At the hybrid DFT (HSE06) level, CaZn3Fe8O16 (space group C2) shows a calculated band gap Eg of 2.58 eV.